DFT results

1. CoS (cobalt(II) sulfide) (P4/nmm): GAM total magnetic moment per atom 0.29 μB per atom